PBEsol predicts that Mn3Co2 (C2/c, #15) (remark: without LO-TO splitting) has a highest zone-center phonon frequency of 319 cm⁻¹.